{"formula": "bixbyite In2O3", "case": "N(i) center, charge state +2, total spin 1/2, approximate point group C1", "xc": "r²SCAN on HSE06 geometries", "net spin on all the In atoms [electrons]": 0.02, "net spin on all the N atoms [electrons]": 0.63, "net spin on all the O atoms [electrons]": 0.35}